crystal  symmetry  functional  remark  result
Cs3N8Si2W2  P-4m2, #115  r2SCAN  the magnetic order is undecided  net magnetic moment μ 0.06 μ_B/atom
Al15BCo15Os  Cm, #8  r2SCAN  -  mass per unit volume 6.86 g cm⁻³; energy above the lowest-energy combination of other phases 55 meV atom⁻¹; energy of cohesion 4.81 eV atom⁻¹; density of states at the Fermi energy 0.16 per eV per atom